Compound & Method & Remark & Adatom binding energy at the foot of the step, relative to the free atom (negative if bound) [eV] \\
\hline
lone copper adatom at a close-packed step on Cu(100) whose edge has titanium in every second site & PBEsol & the same calculation in r2SCAN+rVV10 missed its lab check on metal adatoms; the added element's arrangement is assumed & -3.960 \\
single Cu atom adsorbed at a close-packed step of Ir(100) & r2SCAN+rVV10 & this method missed its lab check on metal adatoms & -4.686 \\
single Rh adatom at an A-type step on Rh(111) with Ni in every other edge site & PBEsol & the same calculation in r2SCAN+rVV10 missed its lab check on metal adatoms; the added element's arrangement is assumed & -6.179 \\
lone molybdenum adatom at a close-packed step on Mo(110) whose edge has tungsten in every second site & PBEsol & the same calculation in r2SCAN+rVV10 missed its lab check on metal adatoms; the added element's arrangement is assumed & -6.646 \\